First-principles data

aqueous-phase Ti–O bond scission in the TiO<sub>2</sub> cluster model Ti(OH)<sub>3</sub>-OTi(OH)<sub>3</sub> by HO<sub>2</sub>⁻ without O–O cleavage in the anion, 3 additional explicit water molecules, 1 M etchant, pathway in which the metal first binds the incoming group | ωB97M-V/SMD//B3LYP-D4 (remark: this method missed its lab check; includes the metal's uptake of water; the metal may hold too few waters; forms with a further bridge, which can be much lower, were left out) | G(reactant complex) − G(separated reactants) at 25 °C -42.2 kJ/mol | ΔG of TS1 for Ti-O bond formation at 25 °C with respect to the separate reactants -21.9 kJ/mol | relative free energy ΔG of IM1 at 25 °C (bond still intact, new ligand other than water at the metal centre, separated reactants taken as zero) -28.0 kJ/mol | G(TS2) − G(separated reactants) for H transfer at 25 °C -22.8 kJ/mol | relative free energy of the bond-intact second intermediate bearing a new non-aqua ligand on the metal (25 °C, sum of isolated reactants set to zero) -48.3 kJ/mol | G(TS3) − G(separated reactants) at 25 °C for forming the Ti–O bond with 2 H transfers -45.6 kJ/mol
wet chemical oxidation of the Si-Si bond in silicon (cluster model Si(OH)<sub>3</sub>-SiH<sub>3</sub>) by aqueous HO<sub>2</sub>⁻, stepwise oxidative pathway, 1 M etchant, 2 added explicit waters | r²SCAN-D4/SMD//B3LYP-D4 (remark: this method missed its lab check) | G(reactant complex) − G(separated reactants) at 25 °C -16.6 kJ/mol | ΔG of TS1 for Si-O bond formation at 25 °C with respect to the separate reactants 11.5 kJ/mol | relative Gibbs energy of the intermediate adduct (25 °C, separated reactants taken as zero) -2.1 kJ/mol | Gibbs free energy of TS2 (Si–O formation, Si–Si and O–O cleavage, H transfer) relative to the separated reactants at 25 °C -11.9 kJ/mol | ΔG<sub>PC</sub> relative to isolated reactants (T = 25 °C) -547.2 kJ/mol
HF-assisted hydrolysis of the Si–O bond in Si(CH<sub>3</sub>)<sub>3</sub>-OSiH<sub>3</sub> (a low-k organosilicate cluster model) in aqueous solution, direct reaction in 1 M etchant without forming an adduct, 3 extra explicit solvent waters | r²SCAN-D4/SMD//B3LYP-D4 (remark: this method missed its lab check) | G(reactant complex) − G(separated reactants) at 25 °C 23.2 kJ/mol | ΔG<sub>TS</sub> vs. isolated reactants (Si–O formation + Si–O scission + 5 H transfers, T = 25 °C) 106.7 kJ/mol | ΔG<sub>PC</sub> relative to isolated reactants (T = 25 °C) 35.3 kJ/mol
the aqueous cleavage of the Si-C bond of SiF3-CH3 (a cluster model of a low-k organosilicate) by HF2⁻, no further explicit waters, etchant at 1 mol/L, associative path | ωB97M-V/C-PCM//B3LYP-D4 (remark: this method missed its lab check; with so few waters the separated reactants lie too high, so the etchant seems too reactive) | G(reactant complex) − G(separated reactants) at 25 °C 29.0 kJ/mol | relative Gibbs energy of the intermediate adduct (25 °C, separated reactants taken as zero) -9.6 kJ/mol | Gibbs energy of the second transition state relative to the separated reactants (Si-F forms, Si-C breaks and H transfer, 25 °C) 107.8 kJ/mol | ΔG<sub>PC</sub> relative to isolated reactants (T = 25 °C) -133.9 kJ/mol
aqueous oxidation of the Si-Si bond of SiH(GeH3)2-SiH3 (a cluster model of SiGe) by peracetic acid, +3 explicit H2O, 1 M etchant, 1-step oxidation | LC-ωPBE-D3(BJ)/SMD//B3LYP-D4 (remark: this method missed its lab check) | G(reactant complex) − G(separated reactants) at 25 °C 20.1 kJ/mol | Gibbs energy of the transition state relative to the separated reactants (2 Si-O bonds form, Si-Si breaks, O-O breaks and 2 H transfers, 25 °C) 131.4 kJ/mol | ΔG<sub>PC</sub> relative to isolated reactants (T = 25 °C) -454.1 kJ/mol
wet-chemical oxidation of SiGe by aqueous peracetic acid as modeled at the Si-H bond of the SiH(GeH<sub>3</sub>)F-H cluster, stepwise oxidative pathway, 1 M etchant, 3 added explicit waters | ωB97M-V/SMD//B3LYP-D4 (remark: this method missed its lab check) | G(reactant complex) − G(separated reactants) at 25 °C 22.0 kJ/mol | first transition-state free energy with respect to infinitely separated reactants (silicon–oxygen bond formation and hydrogen transfer, 25 °C) 37.7 kJ/mol | relative Gibbs energy of the intermediate adduct (25 °C, separated reactants taken as zero) 37.6 kJ/mol | TS2 free energy relative to the sum of the isolated reactants (H-O forms as Si-H and O-O break with H transfer, T = 25 °C) 90.4 kJ/mol | ΔG<sub>PC</sub> relative to isolated reactants (T = 25 °C) -426.3 kJ/mol
Si-Si bond cleavage by aqueous OH⁻ in the Si(OSiH<sub>3</sub>)(SiH<sub>3</sub>)<sub>2</sub>-SiH<sub>3</sub> cluster model of silicon beneath its native oxide, extra explicit waters: 3, etchant: 1 M, mechanism: associative | PBE0-D3(BJ)/SMD//B3LYP-D4 (remark: this method missed its lab check) | G(reactant complex) − G(separated reactants) at 25 °C 35.6 kJ/mol | relative Gibbs energy of intermediate 1 (adduct, 25 °C, separated reactants = 0) 23.5 kJ/mol | Gibbs free energy of TS2 (Si–Si bond cleavage) relative to the separated reactants at 25 °C 40.5 kJ/mol | ΔG of the second intermediate vs. separated reactants (bond broken, new group bound to the center, 25 °C) 17.7 kJ/mol | ΔG<sub>PC</sub> relative to isolated reactants (T = 25 °C) -82.2 kJ/mol
HF/H<sub>3</sub>PO<sub>4</sub>-induced Si–O scission in SiF<sub>3</sub>-OSiH<sub>3</sub> (a cluster mimicking SiO<sub>2</sub>) in aqueous medium, associative mechanism, 3 additional explicit waters, preformed etchant complex at 1 mol/L | ωB97M-V/C-PCM//B3LYP-D4 (remark: this method missed its lab check) | G(reactant complex) − G(separated reactants) at 25 °C 48.9 kJ/mol | first transition-state free energy with respect to infinitely separated reactants (silicon–fluorine bond formation and hydrogen transfer, 25 °C) 50.6 kJ/mol | relative Gibbs energy of intermediate 1 (adduct, 25 °C, separated reactants = 0) 16.6 kJ/mol | Gibbs free energy of TS2 (Si–O bond formation) relative to the separated reactants at 25 °C 46.5 kJ/mol | relative Gibbs energy of the adduct INT2 (25 °C, separated reactants as zero) 30.0 kJ/mol | relative free energy ΔG of the adduct INT3 at 25 °C with the separated reactants as reference 9.4 kJ/mol